Au2CuSn4 [R-3m]
functional: HSE03+SOC
near-Fermi-level density of states (DOS, window half-width ≈ 0.2 eV): 0.357 states/eV per atom

Hf4PtPd [P4/mmm]
functional: HSE06 hybrid DFT
near-Fermi-level density of states (DOS, window half-width ≈ 0.2 eV): 0.439 states/eV per atom